- Ga-Zn-O in the amorphous phase (Ga:Zn at. ratio 1:2), O atom (neighbours Zn at 1.80 Å (which has 3 O), Ga at 1.89 Å (4 O), Zn at 1.99 Å (5 O), Zn at 2.16 Å (4 O); 3.59 Å from the defect) at an O vacancy (charge +2; the missing O was bonded to 1 Ga and 3 Zn; nearest metals Zn at 2.5 Å, Zn at 2.7 Å, Zn at 2.8 Å, Zn at 2.9 Å and Ga at 3.0 Å), 1 eV broadening, energy scale calibrated to ZnO's measured peak: r²SCAN with a full core hole (remark: not checked against measurements; a learned potential made the glass; includes a lasting rearrangement of the glass) peak cross-section of the O K-edge absorption (1st of 2 peaks) 1.00 Mb, peak cross-section of the O K-edge absorption (2nd of 2 peaks) 0.53 Mb
- a-InGaZnO (In:Ga:Zn = 4:1:1), O atom (of a hydroxyl; neighbours Ga at 2.12 Å (which has 5 O), In at 2.19 Å (6 O), In at 2.29 Å (6 O); H at 0.986 Å; 0.99 Å from the defect) at interstitial H (charge +1; as a hydroxyl; nearest metals Ga at 2.7 Å, Ga at 2.7 Å, In at 2.8 Å, In at 2.8 Å and In at 3.0 Å), 1 eV broadening, energy scale calibrated to ZnO's measured peak: LAK with a full core hole on r²SCAN geometries (remark: not checked against measurements; a learned potential made the glass) peak cross-section of the O K-edge absorption (1st of 2 peaks) 0.81 Mb, peak cross-section of the O K-edge absorption (2nd of 2 peaks) 1.19 Mb
- In-Zn-O in the amorphous phase (In:Zn at. ratio 2:1), O atom (neighbours Zn at 2.02 Å (which has 4 O), In at 2.06 Å (5 O), In at 2.16 Å (4 O), In at 2.24 Å (6 O)), defect-free, quenched sample 1, 1 eV broadening, energy scale calibrated to ZnO's measured peak: r²SCAN with a full core hole (remark: not checked against measurements; a learned potential made the glass) peak cross-section of the O K-edge absorption (1st of 3 peaks) 0.66 Mb, peak cross-section of the O K-edge absorption (2nd of 3 peaks) 1.17 Mb, peak cross-section of the O K-edge absorption (3rd of 3 peaks) 0.78 Mb
- In-Ga-O in the amorphous phase (In:Ga at. ratio 1:1), O atom (neighbours In at 2.07 Å (which has 6 O), In at 2.08 Å (6 O), In at 2.11 Å (6 O)), defect-free, quenched sample 7, 1 eV broadening, energy scale calibrated to ZnO's measured peak: r²SCAN with half a core hole (remark: not checked against measurements; a learned potential made the glass) peak cross-section of the O K-edge absorption (1st of 3 peaks) 0.80 Mb, peak cross-section of the O K-edge absorption (2nd of 3 peaks) 0.98 Mb, peak cross-section of the O K-edge absorption (3rd of 3 peaks) 0.54 Mb
- Ga-Zn-O in the amorphous phase (Ga:Zn at. ratio 1:1), O atom (neighbours Ga at 1.87 Å (which has 4 O), Ga at 1.90 Å (5 O), Zn at 1.96 Å (4 O)), defect-free, quenched sample 2, 1 eV broadening, energy scale calibrated to ZnO's measured peak: LAK with a full core hole on r²SCAN geometries (remark: not checked against measurements; a learned potential made the glass) peak cross-section of the O K-edge absorption (1st of 3 peaks) 1.04 Mb, peak cross-section of the O K-edge absorption (2nd of 3 peaks) 0.88 Mb, peak cross-section of the O K-edge absorption (3rd of 3 peaks) 0.54 Mb
- a-InGaZnO (In:Ga:Zn = 1:3:6), O atom (neighbours Zn at 2.03 Å (which has 4 O), In at 2.08 Å (5 O), Zn at 2.09 Å (5 O), In at 2.20 Å (6 O)), defect-free, quenched sample 5, 1 eV broadening, energy scale calibrated to ZnO's measured peak: r²SCAN with half a core hole (remark: not checked against measurements; a learned potential made the glass) peak cross-section of the O K-edge absorption (1st of 2 peaks) 1.00 Mb, peak cross-section of the O K-edge absorption (2nd of 2 peaks) 0.88 Mb
- a-InGaZnO (In:Ga:Zn = 4:2:3), O atom (of a hydroxyl; neighbours In at 2.17 Å (which has 5 O), In at 2.32 Å (6 O), In at 2.34 Å (6 O); H at 0.974 Å; 0.97 Å from the defect) at interstitial H (charge +1; as a hydroxyl; nearest metals Zn at 2.4 Å, In at 2.4 Å, In at 2.7 Å, In at 2.8 Å and In at 3.0 Å), 1 eV broadening, energy scale calibrated to ZnO's measured peak: LAK with a full core hole on r²SCAN geometries (remark: not checked against measurements; a learned potential made the glass) peak cross-section of the O K-edge absorption (1st of 4 peaks) 0.98 Mb, peak cross-section of the O K-edge absorption (2nd of 4 peaks) 1.24 Mb, peak cross-section of the O K-edge absorption (3rd of 4 peaks) 0.66 Mb, peak cross-section of the O K-edge absorption (4th of 4 peaks) 0.37 Mb
- amorphous Ga-Zn oxide (Ga:Zn = 1:5), O atom (of a hydroxyl; neighbours Zn at 1.94 Å (which has 4 O), Zn at 2.01 Å (4 O), Zn at 2.10 Å (4 O); H at 0.994 Å; 0.99 Å from the defect) at interstitial H (charge +1; as a hydroxyl; nearest metals Zn at 2.5 Å, Ga at 2.5 Å, Zn at 2.5 Å, Zn at 2.6 Å and Zn at 2.7 Å), 1 eV broadening, energy scale calibrated to ZnO's measured peak: r²SCAN with half a core hole (remark: not checked against measurements; a learned potential made the glass) peak cross-section of the O K-edge absorption (1st of 3 peaks) 0.70 Mb, peak cross-section of the O K-edge absorption (2nd of 3 peaks) 1.60 Mb, peak cross-section of the O K-edge absorption (3rd of 3 peaks) 0.56 Mb
- Ga-Zn-O in the amorphous phase (Ga:Zn at. ratio 2:1), O atom (neighbours Ga at 1.88 Å (which has 4 O), Ga at 1.90 Å (4 O), Ga at 1.94 Å (4 O)), defect-free, quenched sample 6, 1 eV broadening, energy scale calibrated to ZnO's measured peak: r²SCAN with half a core hole (remark: not checked against measurements; a learned potential made the glass) peak cross-section of the O K-edge absorption (the only peak) 1.50 Mb
- a-InGaZnO (In:Ga:Zn = 1:1:2), O atom (of a hydroxyl; neighbours Zn at 1.97 Å (which has 4 O), Zn at 2.00 Å (4 O), Zn at 2.38 Å (4 O); H at 0.982 Å; 0.98 Å from the defect) at interstitial H (charge +1; as a hydroxyl; nearest metals Zn at 2.3 Å, Zn at 2.4 Å, Ga at 2.8 Å, Zn at 3.1 Å and Ga at 3.2 Å), 1 eV broadening, energy scale calibrated to ZnO's measured peak: r²SCAN with a full core hole (remark: not checked against measurements; a learned potential made the glass) peak cross-section of the O K-edge absorption (1st of 2 peaks) 1.18 Mb, peak cross-section of the O K-edge absorption (2nd of 2 peaks) 0.75 Mb
- Ga-Zn-O in the amorphous phase (Ga:Zn at. ratio 5:1), O atom (of a hydroxyl; neighbours Ga at 1.89 Å (which has 5 O), Ga at 1.90 Å (5 O); H at 1.004 Å; 1.0 Å from the defect) at interstitial H (charge +1; as a hydroxyl; nearest metals Zn at 2.4 Å, Ga at 2.6 Å, Ga at 2.6 Å, Zn at 2.8 Å and Zn at 2.8 Å), 1 eV broadening, energy scale calibrated to ZnO's measured peak: LAK with a full core hole on r²SCAN geometries (remark: not checked against measurements; a learned potential made the glass) peak cross-section of the O K-edge absorption (1st of 3 peaks) 0.97 Mb, peak cross-section of the O K-edge absorption (2nd of 3 peaks) 1.21 Mb, peak cross-section of the O K-edge absorption (3rd of 3 peaks) 0.75 Mb
- a-InGaZnO (In:Ga:Zn = 2:3:1), O atom (neighbours In at 2.08 Å (which has 6 O), In at 2.09 Å (6 O), In at 2.14 Å (6 O)), defect-free, quenched sample 7, 1 eV broadening, energy scale calibrated to ZnO's measured peak: r²SCAN with a full core hole (remark: not checked against measurements; a learned potential made the glass) peak cross-section of the O K-edge absorption (1st of 2 peaks) 1.34 Mb, peak cross-section of the O K-edge absorption (2nd of 2 peaks) 0.76 Mb
- amorphous InGaZnO₄ generated with a cooling rate of 3 K/ps, O atom (neighbours Ga at 1.86 Å (which has 4 O), Ga at 1.89 Å (4 O), In at 2.17 Å (4 O); 2.4 Å from the defect) at an O vacancy (charge 0; the missing O was bonded to 2 In and 1 Ga; nearest metals In at 1.4 Å, In at 2.3 Å, Ga at 2.4 Å, In at 3.1 Å and Zn at 3.2 Å), 1 eV broadening, energy scale calibrated to ZnO's measured peak: r²SCAN with a full core hole (remark: not checked against measurements; a learned potential made the glass) peak cross-section of the O K-edge absorption (1st of 3 peaks) 1.03 Mb, peak cross-section of the O K-edge absorption (2nd of 3 peaks) 0.94 Mb, peak cross-section of the O K-edge absorption (3rd of 3 peaks) 0.41 Mb
- In-Zn-O in the amorphous phase (In:Zn at. ratio 1:1), O atom (neighbours Zn at 1.95 Å (which has 4 O), In at 2.07 Å (5 O), In at 2.14 Å (6 O), In at 2.25 Å (5 O); 2.55 Å from the defect) at an O vacancy (charge 0; the missing O was bonded to 3 In and 1 Zn; nearest metals Zn at 1.6 Å, In at 2.0 Å, In at 2.0 Å, In at 2.9 Å and In at 3.1 Å), 1 eV broadening, energy scale calibrated to ZnO's measured peak: r²SCAN with a full core hole (remark: not checked against measurements; a learned potential made the glass) peak cross-section of the O K-edge absorption (1st of 5 peaks) 0.88 Mb, peak cross-section of the O K-edge absorption (2nd of 5 peaks) 1.08 Mb, peak cross-section of the O K-edge absorption (3rd of 5 peaks) 0.54 Mb, peak cross-section of the O K-edge absorption (4th of 5 peaks) 0.49 Mb, peak cross-section of the O K-edge absorption (5th of 5 peaks) 0.41 Mb
- In-Ga-O in the amorphous phase (In:Ga at. ratio 1:5), O atom (neighbours Ga at 1.83 Å (which has 5 O), Ga at 1.83 Å (5 O), Ga at 2.04 Å (5 O)), defect-free, quenched sample 3, 1 eV broadening, energy scale calibrated to ZnO's measured peak: LAK with a full core hole on r²SCAN geometries (remark: not checked against measurements; a learned potential made the glass) peak cross-section of the O K-edge absorption (1st of 3 peaks) 1.32 Mb, peak cross-section of the O K-edge absorption (2nd of 3 peaks) 0.72 Mb, peak cross-section of the O K-edge absorption (3rd of 3 peaks) 0.51 Mb
- In-Zn-O in the amorphous phase (In:Zn at. ratio 5:1), O atom (neighbours In at 2.12 Å (which has 6 O), In at 2.15 Å (5 O), In at 2.16 Å (6 O), In at 2.22 Å (6 O)), defect-free, quenched sample 1, 1 eV broadening, energy scale calibrated to ZnO's measured peak: LAK with a full core hole on r²SCAN geometries (remark: not checked against measurements; a learned potential made the glass) peak cross-section of the O K-edge absorption (1st of 2 peaks) 1.01 Mb, peak cross-section of the O K-edge absorption (2nd of 2 peaks) 0.92 Mb
- In-Zn-O in the amorphous phase (In:Zn at. ratio 1:3), O atom (neighbours Zn at 1.81 Å (which has 3 O), Zn at 1.88 Å (4 O), Zn at 2.06 Å (4 O), Zn at 2.07 Å (4 O); 2.76 Å from the defect) at an O vacancy (charge +2; the missing O was bonded to 1 In and 3 Zn; nearest metals Zn at 2.4 Å, In at 2.4 Å, Zn at 2.5 Å, Zn at 2.7 Å and Zn at 2.9 Å), 1 eV broadening, energy scale calibrated to ZnO's measured peak: r²SCAN with a full core hole (remark: not checked against measurements; a learned potential made the glass) peak cross-section of the O K-edge absorption (1st of 2 peaks) 1.12 Mb, peak cross-section of the O K-edge absorption (2nd of 2 peaks) 0.40 Mb
- In-Ga-O in the amorphous phase (In:Ga at. ratio 1:2), O atom (neighbours Ga at 1.84 Å (which has 4 O), Ga at 1.92 Å (5 O), Ga at 1.98 Å (6 O)), defect-free, quenched sample 4, 1 eV broadening, energy scale calibrated to ZnO's measured peak: r²SCAN with half a core hole (remark: not checked against measurements; a learned potential made the glass) peak cross-section of the O K-edge absorption (1st of 3 peaks) 1.18 Mb, peak cross-section of the O K-edge absorption (2nd of 3 peaks) 0.90 Mb, peak cross-section of the O K-edge absorption (3rd of 3 peaks) 0.56 Mb
- a-InGaZnO (In:Ga:Zn = 2:1:2), O atom (of a hydroxyl; neighbours Zn at 1.99 Å (which has 4 O), Ga at 2.05 Å (6 O), Zn at 2.08 Å (5 O); H at 0.969 Å; 0.97 Å from the defect) at interstitial H (charge +1; as a hydroxyl; nearest metals Zn at 2.3 Å, Ga at 2.5 Å, Zn at 2.5 Å, In at 2.7 Å and Ga at 2.9 Å), 1 eV broadening, energy scale calibrated to ZnO's measured peak: LAK with a full core hole on r²SCAN geometries (remark: not checked against measurements; a learned potential made the glass) peak cross-section of the O K-edge absorption (1st of 3 peaks) 1.10 Mb, peak cross-section of the O K-edge absorption (2nd of 3 peaks) 0.80 Mb, peak cross-section of the O K-edge absorption (3rd of 3 peaks) 0.50 Mb
- In-Ga-O in the amorphous phase (In:Ga at. ratio 3:1), O atom (of a hydroxyl; neighbours In at 2.13 Å (which has 6 O), Ga at 2.20 Å (5 O), In at 2.25 Å (6 O); H at 0.974 Å; 0.97 Å from the defect) at interstitial H (charge +1; as a hydroxyl; nearest metals Ga at 2.2 Å, In at 2.6 Å, In at 2.6 Å, In at 2.7 Å and In at 2.7 Å), 1 eV broadening, energy scale calibrated to ZnO's measured peak: LAK with a full core hole on r²SCAN geometries (remark: not checked against measurements; a learned potential made the glass) peak cross-section of the O K-edge absorption (1st of 4 peaks) 1.35 Mb, peak cross-section of the O K-edge absorption (2nd of 4 peaks) 0.78 Mb, peak cross-section of the O K-edge absorption (3rd of 4 peaks) 0.66 Mb, peak cross-section of the O K-edge absorption (4th of 4 peaks) 0.71 Mb
- amorphous In-Ga oxide (In:Ga = 2:1), O atom (neighbours In at 2.08 Å (which has 5 O), In at 2.15 Å (5 O), In at 2.24 Å (6 O)), defect-free, quenched sample 4, 1 eV broadening, energy scale calibrated to ZnO's measured peak: r²SCAN with a full core hole (remark: not checked against measurements; a learned potential made the glass) peak cross-section of the O K-edge absorption (1st of 3 peaks) 0.85 Mb, peak cross-section of the O K-edge absorption (2nd of 3 peaks) 0.80 Mb, peak cross-section of the O K-edge absorption (3rd of 3 peaks) 0.80 Mb
- amorphous In-Ga-Zn oxide (In:Ga:Zn = 2:1:1), O atom (neighbours Ga at 1.83 Å (which has 4 O), Zn at 2.05 Å (4 O), In at 2.10 Å (6 O), Ga at 2.25 Å (5 O)), defect-free, quenched sample 6, 1 eV broadening, energy scale calibrated to ZnO's measured peak: LAK with a full core hole on r²SCAN geometries (remark: not checked against measurements; a learned potential made the glass) peak cross-section of the O K-edge absorption (1st of 2 peaks) 1.03 Mb, peak cross-section of the O K-edge absorption (2nd of 2 peaks) 0.93 Mb
- a-Ga₂O₃, O atom (neighbours Ga at 1.83 Å (which has 4 O), Ga at 1.88 Å (5 O), Ga at 2.03 Å (5 O)), defect-free, quenched sample 5, 1 eV broadening, energy scale calibrated to ZnO's measured peak: r²SCAN with half a core hole (remark: not checked against measurements; a learned potential made the glass) peak cross-section of the O K-edge absorption (1st of 2 peaks) 1.02 Mb, peak cross-section of the O K-edge absorption (2nd of 2 peaks) 1.12 Mb
- a-InGaZnO (In:Ga:Zn = 1:4:1), O atom (neighbours Ga at 1.88 Å (which has 3 O), Zn at 1.92 Å (4 O), In at 2.09 Å (5 O); 2.92 Å from the defect) at an O vacancy (charge 0; the missing O was bonded to 3 Ga and 1 Zn; nearest metals Ga at 1.4 Å, Ga at 1.8 Å, Ga at 2.4 Å, Zn at 2.5 Å and Ga at 3.7 Å), 1 eV broadening, energy scale calibrated to ZnO's measured peak: r²SCAN with a full core hole (remark: not checked against measurements; a learned potential made the glass) peak cross-section of the O K-edge absorption (1st of 4 peaks) 0.95 Mb, peak cross-section of the O K-edge absorption (2nd of 4 peaks) 0.74 Mb, peak cross-section of the O K-edge absorption (3rd of 4 peaks) 0.54 Mb, peak cross-section of the O K-edge absorption (4th of 4 peaks) 0.45 Mb